Computed values

W3Ta2 (space group No. 166) was studied in r²SCAN, where its electronic DOS in a window of about ±0.2 eV centered on the Fermi energy equals 0.536 states/eV per atom. Al5CoAg4 (space group No. 123) was studied in r²SCAN, where its electronic DOS in a window of about ±0.2 eV centered on the Fermi energy equals 0.272 states/eV per atom, its spin polarization around the Fermi energy equals 0.16 % and its largest local magnetic moment (spin contribution) equals 0.936 μ_B. Within optB88-vdW, TaZrHfS6 (space group No. 146) is found to have an electronic DOS in a window of about ±0.2 eV centered on the Fermi energy of 0.420 states/eV per atom. Within GGA-PBEsol, AgBaBr6 (space group No. 166) is found to have an electronic DOS in a window of about ±0.2 eV centered on the Fermi energy of 0.352 states/eV per atom. Within rev-vdW-DF2, VHf6Sb2 (space group No. 189) (pressurized to 6 GPa) is found to have an electronic DOS in a window of about ±0.2 eV centered on the Fermi energy of 0.730 states/eV per atom. NiTiGe (space group No. 187) was studied in GGA-PBEsol, where its electronic DOS in a window of about ±0.2 eV centered on the Fermi energy equals 0.688 states/eV per atom, its mean Fermi velocity ⟨v_F⟩ equals 2.926 10⁵ m/s, its Hill shear modulus equals 84.84 GPa, its polycrystalline Young's modulus (Hill) equals 218.2 GPa, its elastic stiffness c11 equals 324.9 GPa and its elastic stiffness c12 equals 144.8 GPa. ZnNi4U (space group No. 216) ((001) in-plane biaxial strain of +2.4%) was studied in r2SCAN-L, where its electronic DOS in a window of about ±0.2 eV centered on the Fermi energy equals 1.161 states/eV per atom, its strain energy equals 10.19 meV atom⁻¹ and its mean in-plane normal stress in the tension-positive convention equals 4.781 GPa. Al6CuPt (space group No. 123) was studied in LDA (VWN), where its electronic DOS in a window of about ±0.2 eV centered on the Fermi energy equals 0.360 states/eV per atom. VSCl (space group No. 12) (under uniaxial strain of -2.4% in the [010] direction) was studied in r2SCAN+D3(BJ) (remark: doubtful: the average over energy may be far from the value at the Fermi level itself, and can even change the other way), where its electronic DOS in a window of about ±0.2 eV centered on the Fermi energy equals 0.642 states/eV per atom. Within AM05, L12 Ir3Ti (space group No. 221) is found to have an electronic DOS in a window of about ±0.2 eV centered on the Fermi energy of 0.695 states/eV per atom and a mean Fermi velocity ⟨v_F⟩ of 4.776 10⁵ m/s. Pt2W2NbTa3 (space group No. 25) was studied in MS-B86bl, where its electronic DOS in a window of about ±0.2 eV centered on the Fermi energy equals 0.778 states/eV per atom. InSc2SrGe (space group No. 107) was studied in r²SCAN, where its electronic DOS in a window of about ±0.2 eV centered on the Fermi energy equals 0.992 states/eV per atom. MgLa3O (space group Pm-3m) (+2% uniaxial strain along [001], other dimensions held) was studied in GGA-PBEsol, where its electronic DOS in a window of about ±0.2 eV centered on the Fermi energy equals 0.785 states/eV per atom, its strain energy equals 3.148 meV atom⁻¹ and its uniaxial stress (tension positive) equals 1.992 GPa. Within vdW-DF-C09, WRuCu (space group I4mm) (-1% biaxial strain in the (110) plane) is found to have an electronic DOS in a window of about ±0.2 eV centered on the Fermi energy of 0.941 states/eV per atom and a mean Fermi velocity ⟨v_F⟩ of 2.222 10⁵ m/s. Within AM05, VZrMg2N4 (space group No. 10) is found to have an electronic DOS in a window of about ±0.2 eV centered on the Fermi energy of 0.383 states/eV per atom. Within SOGGA11, ZrTi2V6 (space group C2/m) (on the lattice of ZrTi2Nb6) (remark: doubtful: it relaxed to a cell whose proportions differ from the given one's by over 8%) is found to have an electronic DOS in a window of about ±0.2 eV centered on the Fermi energy of 1.917 states/eV per atom. Within MS2, AlMn3Cr2 (space group No. 123) is found to have an electronic DOS in a window of about ±0.2 eV centered on the Fermi energy of 0.419 states/eV per atom. Within N12, AgZrGe (space group No. 129) is found to have an electronic DOS in a window of about ±0.2 eV centered on the Fermi energy of 0.381 states/eV per atom. Within BEEF-vdW, Sr4AgCu3 (space group Pmm2) is found to have an electronic DOS in a window of about ±0.2 eV centered on the Fermi energy of 0.599 states/eV per atom. Within GGA-PBEsol, MoNbC2 (space group No. 187) is found to have an electronic DOS in a window of about ±0.2 eV centered on the Fermi energy of 0.514 states/eV per atom, a mean Fermi velocity ⟨v_F⟩ of 3.581 10⁵ m/s, a Hill shear modulus of 170.3 GPa, a polycrystalline Young's modulus (Hill) of 435.1 GPa, an elastic stiffness c11 of 524.9 GPa and an elastic stiffness c12 of 230.8 GPa. Within GGA-PBEsol, Ni4Cu5 (space group I4/mmm) is found to have an electronic DOS in a window of about ±0.2 eV centered on the Fermi energy of 1.109 states/eV per atom, a spin polarization around the Fermi energy of -22.28 %, a Hill shear modulus of 74.70 GPa, a polycrystalline Young's modulus (Hill) of 198.7 GPa, an elastic stiffness c11 of 326.5 GPa and an elastic stiffness c12 of 92.05 GPa. Within GGA-PBEsol, Ti6PtAl2 (space group P-62m) is found to have an electronic DOS in a window of about ±0.2 eV centered on the Fermi energy of 1.027 states/eV per atom. Within AM05, AlCuNiRu (space group No. 99) is found to have an electronic DOS in a window of about ±0.2 eV centered on the Fermi energy of 0.983 states/eV per atom and a mean Fermi velocity ⟨v_F⟩ of 2.904 10⁵ m/s. In2S2Te (space group No. 160) was studied in optB88-vdW, where its electronic DOS in a window of about ±0.2 eV centered on the Fermi energy equals 0.287 states/eV per atom.